the reaction Sc(N(CH3)2)2* → Sc(N(CH3)2)* + N(CH3)2* on Al/Sc-terminated Al3Sc(111) by harmonic transition-state theory on RPBE//rev-vdW-DF2 → log10 of the forward rate constant in s⁻¹ at 200 °C 3.7, log10 of the forward rate constant in s⁻¹ at 300 °C 5.5, log10 of the forward rate constant in s⁻¹ at 400 °C 6.8, log₁₀(k_−1/s⁻¹), reverse step, per site with θ = 1 for each reacting adsorbate, T = 300 °C 11.4
reaction Ni(CO)* → Ni* + CO* on Ni/Si-terminated NiSi(111) precovered with 13.0 Si per nm², 1.16 nm² cell by harmonic transition-state theory on optB88-vdW//rev-vdW-DF2 (remark: the same calculation in rev-vdW-DF2 missed its lab check on clean surfaces' barriers; only an estimate, as no saddle converged) → log10 of the forward rate constant in s⁻¹ at 200 °C -4.0, log10 of the forward rate constant in s⁻¹ at 300 °C -1.1, log10 of the forward rate constant in s⁻¹ at 400 °C 0.8, log₁₀(k_−1/s⁻¹), reverse step, per site with θ = 1 for each reacting adsorbate, T = 300 °C 8.1
dissociation of SiH3OC(CF3)(CHC(CF3)(O))* into hfac* and SiH3* on the Ir(211) surface, hfac: hexafluoroacetylacetonate by harmonic transition-state theory on RPBE//rev-vdW-DF2 (remark: it probably has a faster way to split; only an estimate, as no saddle converged; a reactant or product has no intact minimum; further bonds break past the saddle) → log10 of the forward rate constant in s⁻¹ at 200 °C 10.4, log10 of the forward rate constant in s⁻¹ at 300 °C 10.8, log10 of the forward rate constant in s⁻¹ at 400 °C 11.1, log10 of the reactive sticking coefficient at 300 °C -2.3
AlH3(N(CH3)3)* decomposition to AlH3* and N(CH3)3* over Mo(110) by harmonic transition-state theory on r2SCAN+rVV10//rev-vdW-DF2 (remark: the same calculation in rev-vdW-DF2 missed its lab check on barriers; the barrier may be too low, as DFT didn't follow the whole path; it probably has a faster way to split) → log10 of the forward rate constant in s⁻¹ at 200 °C -2.2, log10 of the forward rate constant in s⁻¹ at 300 °C 0.4, log10 of the forward rate constant in s⁻¹ at 400 °C 2.3, log₁₀(k_−1/s⁻¹), reverse step, per site with θ = 1 for each reacting adsorbate, T = 300 °C 5.3, log10 of the reactive sticking coefficient at 300 °C 0.0
*COOH → *CO2 + *H over Ru(0001) by harmonic transition-state theory on optB88-vdW//rev-vdW-DF2 (remark: the same calculation in rev-vdW-DF2 missed its lab check on barriers) → log10 of the forward rate constant in s⁻¹ at 200 °C 4.0, log10 of the forward rate constant in s⁻¹ at 300 °C 5.6, log10 of the forward rate constant in s⁻¹ at 400 °C 6.7, log₁₀(k_−1/s⁻¹), reverse step, per site with θ = 1 for each reacting adsorbate, T = 300 °C 3.8
reaction AlH(Cp)* → Al(Cp)* + H* on Al-terminated θ-CuAl2(001) by harmonic transition-state theory on rev-vdW-DF2 (remark: this method missed its lab check on barriers) → log10 of the forward rate constant in s⁻¹ at 200 °C 9.9, log10 of the forward rate constant in s⁻¹ at 300 °C 10.4, log10 of the forward rate constant in s⁻¹ at 400 °C 10.8, log₁₀(k_−1/s⁻¹), reverse step, per site with θ = 1 for each reacting adsorbate, T = 300 °C 12.0
elementary step CH2C(CH)O* + * → CHCO* + CH2* on Cu(111) by harmonic transition-state theory on optB88-vdW//rev-vdW-DF2 (remark: the same calculation in rev-vdW-DF2 missed its lab check on barriers) → log10 of the forward rate constant in s⁻¹ at 200 °C 4.3, log10 of the forward rate constant in s⁻¹ at 300 °C 6.0, log10 of the forward rate constant in s⁻¹ at 400 °C 7.3, log₁₀(k_−1/s⁻¹), reverse step, per site with θ = 1 for each reacting adsorbate, T = 300 °C 7.4
CH2C(O)CHCCH* dissociation into CH2C(O)CHCC* + H* on ScSi(010) (Sc/Si termination, c < a < b setting) by harmonic transition-state theory on rev-vdW-DF2 (remark: this method missed its lab check on barriers) → log10 of the forward rate constant in s⁻¹ at 200 °C 3.4, log10 of the forward rate constant in s⁻¹ at 300 °C 5.2, log10 of the forward rate constant in s⁻¹ at 400 °C 6.5, log₁₀(k_−1/s⁻¹), reverse step, per site with θ = 1 for each reacting adsorbate, T = 300 °C 6.0
SiCl2I2_ad → SiClI2_ad + Cl_ad on RhSi(011) (MnP-type, Si-terminated, axes b < a < c) by harmonic transition-state theory on r2SCAN+rVV10//rev-vdW-DF2 (remark: the same calculation in rev-vdW-DF2 missed its lab check on barriers; a reactant or product has no intact minimum; further bonds break past the saddle) → log10 of the forward rate constant in s⁻¹ at 200 °C 8.5, log10 of the forward rate constant in s⁻¹ at 300 °C 9.3, log10 of the forward rate constant in s⁻¹ at 400 °C 9.8, log10 of the reactive sticking coefficient at 300 °C -0.4
reaction cyclo[CH2CHCHCHCHCH]* → C6H6* + H* on Al-terminated Al3Ti(110) by harmonic transition-state theory on rev-vdW-DF2 (remark: this method missed its lab check on barriers) → log10 of the forward rate constant in s⁻¹ at 200 °C 7.6, log10 of the forward rate constant in s⁻¹ at 300 °C 8.7, log10 of the forward rate constant in s⁻¹ at 400 °C 9.5, log₁₀(k_−1/s⁻¹), reverse step, per site with θ = 1 for each reacting adsorbate, T = 300 °C 3.9
CH3OH_ads → CH3_ads + OH_ads on Mo2N(001) (β phase, Mo/N surface termination) by harmonic transition-state theory on r2SCAN+rVV10//rev-vdW-DF2 (remark: the same calculation in rev-vdW-DF2 missed its lab check on barriers; may include the slab's own magnetism) → log10 of the forward rate constant in s⁻¹ at 200 °C 1.3, log10 of the forward rate constant in s⁻¹ at 300 °C 3.4, log10 of the forward rate constant in s⁻¹ at 400 °C 4.8, log₁₀(k_−1/s⁻¹), reverse step, per site with θ = 1 for each reacting adsorbate, T = 300 °C -7.0, log10 of the reactive sticking coefficient at 300 °C -3.7
reaction Ti(NH2)CpCl2* + H* → Ti(NH2)CpCl* + HCl* on N/Ti-terminated TiN(100) by harmonic transition-state theory on RPBE//rev-vdW-DF2 (remark: only an estimate, as no saddle converged; a reactant or product has no intact minimum) → log10(kf/s⁻¹) at 200 °C, per site at unit coverages -5.4, log10(kf/s⁻¹) at 300 °C, per site at unit coverages -1.9, log10(kf/s⁻¹) at 400 °C, per site at unit coverages 0.5
cyclo[CH(SiH2)CHCHCHCH]* → Cp(ads) + SiH2* on the Si-terminated (10-12) surface of TaSi2 by harmonic transition-state theory on r2SCAN+rVV10//rev-vdW-DF2 (remark: the same calculation in rev-vdW-DF2 missed its lab check on barriers) → log10 of the forward rate constant in s⁻¹ at 200 °C 2.5, log10 of the forward rate constant in s⁻¹ at 300 °C 4.6, log10 of the forward rate constant in s⁻¹ at 400 °C 6.0, log₁₀(k_−1/s⁻¹), reverse step, per site with θ = 1 for each reacting adsorbate, T = 300 °C 6.2
*CH3 → *CH2 + *H over Rh(111) by harmonic transition-state theory on RPBE//rev-vdW-DF2 → log10 of the forward rate constant in s⁻¹ at 200 °C 9.2, log10 of the forward rate constant in s⁻¹ at 300 °C 9.9, log10 of the forward rate constant in s⁻¹ at 400 °C 10.4, log₁₀(k_−1/s⁻¹), reverse step, per site with θ = 1 for each reacting adsorbate, T = 300 °C 7.9
the reaction SiH3Cl* → SiH2Cl* + H* on Si-terminated IrSi(011) (axes b < a < c) by harmonic transition-state theory on optB88-vdW//rev-vdW-DF2 (remark: the same calculation in rev-vdW-DF2 missed its lab check on barriers) → log10 of the forward rate constant in s⁻¹ at 200 °C 11.3, log10 of the forward rate constant in s⁻¹ at 300 °C 11.3, log10 of the forward rate constant in s⁻¹ at 400 °C 11.3, log₁₀(k_−1/s⁻¹), reverse step, per site with θ = 1 for each reacting adsorbate, T = 300 °C 0.7, log10 of the reactive sticking coefficient at 300 °C -0.4
the reaction SiCl3I* → SiCl2I* + Cl* on Si-terminated tetragonal MoSi2(112) by harmonic transition-state theory on r2SCAN+rVV10//rev-vdW-DF2 (remark: the same calculation in rev-vdW-DF2 missed its lab check on barriers) → log10 of the forward rate constant in s⁻¹ at 200 °C 4.0, log10 of the forward rate constant in s⁻¹ at 300 °C 5.6, log10 of the forward rate constant in s⁻¹ at 400 °C 6.8, log₁₀(k_−1/s⁻¹), reverse step, per site with θ = 1 for each reacting adsorbate, T = 300 °C -8.6, log10 of the reactive sticking coefficient at 300 °C -6.8
elementary step HN(CH3)2* → N(CH3)2* + H* on the Al-terminated (110) surface of γ-TiAl by harmonic transition-state theory on RPBE//rev-vdW-DF2 → log10 of the forward rate constant in s⁻¹ at 200 °C 2.4, log10 of the forward rate constant in s⁻¹ at 300 °C 4.3, log10 of the forward rate constant in s⁻¹ at 400 °C 5.7, log₁₀(k_−1/s⁻¹), reverse step, per site with θ = 1 for each reacting adsorbate, T = 300 °C 3.0, log10 of the reactive sticking coefficient at 300 °C -8.4
decomposition of surface-bound SiH2I to SiH2* and I* on Ru/Si-terminated CsCl-type RuSi (110) by harmonic transition-state theory on rev-vdW-DF2 (remark: this method missed its lab check on barriers; no saddle was found on the path) → log10 of the forward rate constant in s⁻¹ at 200 °C 12.9, log10 of the forward rate constant in s⁻¹ at 300 °C 13.0, log10 of the forward rate constant in s⁻¹ at 400 °C 13.0, log₁₀(k_−1/s⁻¹), reverse step, per site with θ = 1 for each reacting adsorbate, T = 300 °C 11.8
the reaction Al(EtCp)(CH3)2* → Al(EtCp)(CH3)* + CH3* on Al-terminated RuAl(100) by harmonic transition-state theory on optB88-vdW//rev-vdW-DF2 (remark: the same calculation in rev-vdW-DF2 missed its lab check on barriers) → log10 of the forward rate constant in s⁻¹ at 200 °C 3.3, log10 of the forward rate constant in s⁻¹ at 300 °C 5.1, log10 of the forward rate constant in s⁻¹ at 400 °C 6.4, log₁₀(k_−1/s⁻¹), reverse step, per site with θ = 1 for each reacting adsorbate, T = 300 °C 6.2, log10 of the reactive sticking coefficient at 300 °C 0.0
splitting of adsorbed CH3CH2CH into adsorbed CH3CH2C and one hydrogen adatom on the nitrogen-terminated (10-11) plane of epsilon-phase TaN by harmonic transition-state theory on RPBE//rev-vdW-DF2 → log10 of the forward rate constant in s⁻¹ at 200 °C 8.1, log10 of the forward rate constant in s⁻¹ at 300 °C 8.9, log10 of the forward rate constant in s⁻¹ at 400 °C 9.4, log₁₀(k_−1/s⁻¹), reverse step, per site with θ = 1 for each reacting adsorbate, T = 300 °C 3.1
dissociation of adsorbed CH3C(CH2)NH2 into CH3C(CH2)NH* and H* on Si-terminated NiSi2(111) by harmonic transition-state theory on optB88-vdW//rev-vdW-DF2 (remark: the same calculation in rev-vdW-DF2 missed its lab check on barriers) → log10 of the forward rate constant in s⁻¹ at 200 °C 7.8, log10 of the forward rate constant in s⁻¹ at 300 °C 8.6, log10 of the forward rate constant in s⁻¹ at 400 °C 9.2, log₁₀(k_−1/s⁻¹), reverse step, per site with θ = 1 for each reacting adsorbate, T = 300 °C 5.1, log10 of the reactive sticking coefficient at 300 °C 0.0
SiCl2* dissociation to SiCl* + Cl* over Si-precovered, Si-terminated CoSi2(111) (16.1 adatoms/nm²), 1.12 nm² cell by harmonic transition-state theory on r2SCAN+rVV10//rev-vdW-DF2 (remark: the same calculation in rev-vdW-DF2 missed its lab check on clean surfaces' barriers) → log10 of the forward rate constant in s⁻¹ at 200 °C 6.9, log10 of the forward rate constant in s⁻¹ at 300 °C 7.9, log10 of the forward rate constant in s⁻¹ at 400 °C 8.6, log₁₀(k_−1/s⁻¹), reverse step, per site with θ = 1 for each reacting adsorbate, T = 300 °C 4.6, log10 of the reactive sticking coefficient at 300 °C 0.0
reaction Al(iPr-amd)I* → AlI* + iPr-amd* on Al/Co-terminated CoAl(110), iPr-amd: N,N'-diisopropylacetamidinate by harmonic transition-state theory on r2SCAN+rVV10//rev-vdW-DF2 (remark: the same calculation in rev-vdW-DF2 missed its lab check on barriers; a bond is so stretched that an adsorbate may be little more than its pieces; the program warned about an electronic state; the barrier may be far too high, as the path may not begin at the reactant's lowest pose; the slab's lower magnetic state isn't used) → log10 of the forward rate constant in s⁻¹ at 200 °C -6.4, log10 of the forward rate constant in s⁻¹ at 300 °C -3.5, log10 of the forward rate constant in s⁻¹ at 400 °C -1.4
reaction Zr(N(CH3)2)2* + H* → Zr(N(CH3)2)* + HN(CH3)2* on Si-terminated ZrSi2(021) (axes c < a < b) by harmonic transition-state theory on RPBE//rev-vdW-DF2 (remark: the saddle is only one stage's, and another may be higher; DFT didn't follow the whole path) → log10(kf/s⁻¹) at 200 °C, per site at unit coverages 2.6, log10(kf/s⁻¹) at 300 °C, per site at unit coverages 4.5, log10(kf/s⁻¹) at 400 °C, per site at unit coverages 5.9, log₁₀(k_−1/s⁻¹), reverse step, per site with θ = 1 for each reacting adsorbate, T = 300 °C 6.6
CH3C(C)CH* → CH3CC* + CH* on Si-terminated Mo5Si3(110) by harmonic transition-state theory on RPBE//rev-vdW-DF2 → log10 of the forward rate constant in s⁻¹ at 200 °C 4.7, log10 of the forward rate constant in s⁻¹ at 300 °C 6.1, log10 of the forward rate constant in s⁻¹ at 400 °C 7.1, log₁₀(k_−1/s⁻¹), reverse step, per site with θ = 1 for each reacting adsorbate, T = 300 °C 4.4
elementary step SiH2CH3* → CH3* + SiH2* over the Si termination of C49-TiSi2(021) indexed with a < c < b by harmonic transition-state theory on optB88-vdW//rev-vdW-DF2 (remark: the same calculation in rev-vdW-DF2 missed its lab check on barriers) → log10 of the forward rate constant in s⁻¹ at 200 °C -2.9, log10 of the forward rate constant in s⁻¹ at 300 °C -0.2, log10 of the forward rate constant in s⁻¹ at 400 °C 1.7, log₁₀(k_−1/s⁻¹), reverse step, per site with θ = 1 for each reacting adsorbate, T = 300 °C 0.8
SiClI3* → SiClI2* + I* on Si-terminated TiSi(210) (b < c < a) by harmonic transition-state theory on optB88-vdW//rev-vdW-DF2 (remark: the same calculation in rev-vdW-DF2 missed its lab check on barriers; an adsorbate has partly split; it probably has a faster way to split) → log10 of the forward rate constant in s⁻¹ at 200 °C 10.1, log10 of the forward rate constant in s⁻¹ at 300 °C 10.4, log10 of the forward rate constant in s⁻¹ at 400 °C 10.7
ligand dissociation Al(CH2CHCH2)(N(CH3)2)* → Al(CH2CHCH2)* + N(CH3)2* on the Al/Ni-terminated (110) facet of NiAl by harmonic transition-state theory on optB88-vdW//rev-vdW-DF2 (remark: the same calculation in rev-vdW-DF2 missed its lab check on barriers; the saddle has no imaginary mode on a rigid slab) → log10 of the forward rate constant in s⁻¹ at 200 °C 3.4, log10 of the forward rate constant in s⁻¹ at 300 °C 5.2, log10 of the forward rate constant in s⁻¹ at 400 °C 6.5, log₁₀(k_−1/s⁻¹), reverse step, per site with θ = 1 for each reacting adsorbate, T = 300 °C 11.7
reaction CH3N(a) → CH2N(a) + H(a) on δ-Ni2Si(100), Ni termination, b < a < c axis convention by harmonic transition-state theory on optB88-vdW//rev-vdW-DF2 (remark: the same calculation in rev-vdW-DF2 missed its lab check on barriers) → log10 of the forward rate constant in s⁻¹ at 200 °C 5.5, log10 of the forward rate constant in s⁻¹ at 300 °C 6.7, log10 of the forward rate constant in s⁻¹ at 400 °C 7.6, log₁₀(k_−1/s⁻¹), reverse step, per site with θ = 1 for each reacting adsorbate, T = 300 °C 8.1
AlH(CH3)2F(a) → AlH(CH3)F(a) + CH3(a), IrAl(110), Al/Ir termination by harmonic transition-state theory on RPBE//rev-vdW-DF2 (remark: a bond is so stretched that an adsorbate may be little more than its pieces) → log10 of the forward rate constant in s⁻¹ at 200 °C 11.1, log10 of the forward rate constant in s⁻¹ at 300 °C 11.5, log10 of the forward rate constant in s⁻¹ at 400 °C 11.8, log₁₀(k_−1/s⁻¹), reverse step, per site with θ = 1 for each reacting adsorbate, T = 300 °C 6.1
SiF2I(ads) → SiFI(ads) + F(ads) on Si-terminated PtSi(011) (axes b < a < c) by harmonic transition-state theory on rev-vdW-DF2 (remark: this method missed its lab check on barriers) → log10 of the forward rate constant in s⁻¹ at 200 °C 6.7, log10 of the forward rate constant in s⁻¹ at 300 °C 7.7, log10 of the forward rate constant in s⁻¹ at 400 °C 8.5, log₁₀(k_−1/s⁻¹), reverse step, per site with θ = 1 for each reacting adsorbate, T = 300 °C 5.3
elementary step WO(OH)Cl2* + * → WOCl2* + OH* on W(110) by harmonic transition-state theory on optB88-vdW//rev-vdW-DF2 (remark: the same calculation in rev-vdW-DF2 missed its lab check on barriers; further bonds break past the saddle) → log10 of the forward rate constant in s⁻¹ at 200 °C 4.5, log10 of the forward rate constant in s⁻¹ at 300 °C 5.8, log10 of the forward rate constant in s⁻¹ at 400 °C 6.8, log₁₀(k_−1/s⁻¹), reverse step, per site with θ = 1 for each reacting adsorbate, T = 300 °C 5.5